DFT results

BePt4Zn2 [P4/mmm, No. 123] was studied in DFT (r2SCAN), where its formation energy equals -0.54 eV per atom. Within DFT (r2SCAN), Pd2Yb [Fd-3m, No. 227] is found to have a formation energy of -0.79 eV per atom. Within r2SCAN+rVV10, AuCs2 [I4/mmm, No. 139] is found to have a formation energy of -0.21 eV per atom. Within optB86b-vdW, F2I2Ir [Cmmm, No. 65] is found to have a formation energy of -0.90 eV per atom. BaP3 [C2/m, No. 12] was studied in r2SCAN+rVV10, where its formation energy equals -0.82 eV per atom. Within DFT (r2SCAN), B2C2Y [Pbam, No. 55] is found to have a formation energy of -0.50 eV per atom. Fe2IrNi [I4/mmm, No. 139] was studied in DFT (r2SCAN), where its formation energy equals -0.11 eV per atom. Within DFT (r2SCAN), As2Ba2CuLi [P-6m2, No. 187] is found to have a formation energy of -1.02 eV per atom. Within DFT (r2SCAN), Ba2GaLaO5 [Pbcm, No. 57] is found to have a formation energy of -2.97 eV per atom. Within DFT (r2SCAN), SrInON [R3m] is found to have a formation energy of -1.32 eV per atom. Within DFT (PBEsol), As2CsZn2 [I4/mmm, No. 139] is found to have a formation energy of -0.33 eV per atom. Within r2SCAN+rVV10, CuGeP3Si [Cc, No. 9] is found to have a formation energy of -0.20 eV per atom. MnPt2Zn [I4/mmm, No. 139] was studied in DFT (PBE), where its formation energy equals -0.51 eV per atom. Within r2SCAN+rVV10, HgSe4SnTl2 [I-42m, No. 121] is found to have a formation energy of -0.44 eV per atom. GeLaNaSe4 [Ama2, No. 40] was studied in DFT (r2SCAN), where its formation energy equals -1.32 eV per atom. BaMoP2Ta [I-4m2, No. 119] was studied in DFT (r2SCAN), where its formation energy equals -0.89 eV per atom.